Compound & Space group & Functional & Wavenumber of the lowest-lying optical phonon at the Brillouin zone centre (negative if imaginary) [1/cm] \\
\hline
trigonal K$_{2}$SnH$_{6}$ & P$\bar{3}$m1, no. 164 & DFT (r2SCAN) & 97.70 \\
rhombohedral trisilver phosphate (Ag$_{3}$PO$_{4}$) & R3c, no. 161 & DFT-PBEsol & 30.01 \\